DFT results

a regular Ge-Ge bond with added 2 H near the interface of nitrided GeO2 on Ge(001), 1.1 Å into the Ge from interface 2; r²SCAN (remark: one site in one model; one charge is only metastable; the passivant doesn't stay bonded at the defect; its depth differs with its charge; the same calculation in HSE06 missed its lab check); transition level above valence band of Ge (+4/+3) -0.38 eV; transition level above valence band of Ge (+4/+2) -1.38 eV; transition level above valence band of Ge (+3/+2) -2.38 eV; transition level above valence band of Ge (+2/+1) 0.30 eV; transition level above valence band of Ge (+2/0) -0.06 eV